We ran r²SCAN+rVV10 on CoPtSe4 (C2/m) and found that its colour CIELAB (L*) is 76, its colour CIELAB (a*) is -2, its colour CIELAB (b*) is -3 and its colour CIELAB (C*) is 4.

When Hf3Ni (Cmcm) is calculated with r2SCAN meta-GGA, the colour CIELAB (L*) is 78, the colour CIELAB (a*) is 2, the colour CIELAB (b*) is -1 and the colour CIELAB (C*) is 2.

When Y2PdGa (P2_1/m) is calculated with r2SCAN meta-GGA, the colour CIELAB (L*) is 78, the colour CIELAB (a*) is 0.00, the colour CIELAB (b*) is 12 and the colour CIELAB (C*) is 12.

When W3Rh5 (Amm2) is calculated with r2SCAN meta-GGA, the colour CIELAB (L*) is 83, the colour CIELAB (a*) is 0.00, the colour CIELAB (b*) is -1 and the colour CIELAB (C*) is 1.